PBEsol ΔSCF on r2SCAN+rVV10 geometries gives an Al atom (bonded to 2 C and Cl, and to F of the surface) of intact adsorbed AlMe2Cl on amorphous Al<sub>2</sub>O<sub>3</sub> surface at a coverage of 7.2 F atoms per nm² (θ = 0.90 nm⁻²) (remark: its lab check passed, but had no case like this; one small patch, and a learned potential made the glass; the surface is metastable, as it has a lower form; its calibration, in a metal, may not carry over; a bond of the surface opens) an Al 2p3/2 binding energy (referenced to the vacuum level of the adsorbate-free surface, calibrated to one measured line) of 79.93 eV.